DFT results

amorphous-phase InGaZnO₄, Ga atom (bonded to 4 O; 3.61 Å from the defect) at interstitial H (charge -1; as a hydroxyl; nearest metals Zn at 2.4 Å, Ga at 2.5 Å, Ga at 2.7 Å, Zn at 2.9 Å and Zn at 2.9 Å) / HSE06 on r2SCAN geometries (remark: such values missed their lab check; a learned potential made the glass; it may ionize in a larger cell; metals trap two of the electrons, and in HSE06 such forms are almost never as stable as charge +1) / quadrupole coupling C_Q of ⁷¹Ga: -15.5 MHz
bare Ru(0001), C atom (in CH3; bonded to 3 H, and to 3 Ru of the surface) of the adsorbed product of the step NMe2* → NMe* + CH3* (earlier: NMe2 is adsorbed alone), coverage 0.99 per nm² / r2SCAN ΔSCF on r2SCAN+rVV10 geometries (remark: its lab check passed, but had no case like this; the product may have lower forms) / core-level C 1s binding energy (from the Fermi level, calibrated to one measured line): 284.16 eV